DFT results

* Al2Ge (space group Cmcm): r2SCAN formation enthalpy 0.03 eV/atom
* Cr2Ru2O11 (space group P-1): r²SCAN+U+rVV10 mean atomic volume 13.1 A^3/atom